Simulation summary

beta-P<sub>4</sub>S<sub>5</sub> (+0.75% uniaxial strain along [001]) was studied in PET-OMAD-S+D3(BJ) (machine-learned potential), where its E<sub>strained</sub> − E<sub>unstrained</sub> equals 0.125 meV/atom and its uniaxial stress (tension positive) equals 0.251 GPa. wurtzite BN (+1% biaxial strain in the (10-10) plane) was studied in PET-OMat-S (machine-learned potential), where its E<sub>strained</sub> − E<sub>unstrained</sub> equals 3.539 meV/atom and its average in-plane stress (tensile positive) equals 9.295 GPa.